Computed values

1. interstitial Hf in amorphous Zr41Si11N48, relaxed from the largest voids, site-averaged: DFT (r2SCAN) (remark: this method missed its lab check; a learned potential made the glass; an estimate, as the glass settled further at some sites; single hops understate the barrier to diffusion) dissolution energy at the saddle point of the lowest-barrier hop, relative to bulk Hf 0.94 eV
2. interstitial Ru in amorphous W2N, relaxed from the largest voids, site-averaged: PBEsol on r2SCAN geometries (remark: the same calculation in r2SCAN missed its lab check; a learned potential made the glass; a lower path may be missing; an estimate, as the glass settled further at some sites; single hops understate the barrier to diffusion) dissolution energy at the saddle point of the lowest-barrier hop, relative to bulk Ru 2.12 eV